First-principles data

Q: What does DFT (r2SCAN) give for Bi2TiO5 [Cmc21]?
A: The depth of the electron polaron state below the conduction band minimum is 0.89 eV, the stabilization energy due to electron self-trapping is 0.14 eV and the depth of the self-trapped electron level on Bi is 0.00 eV.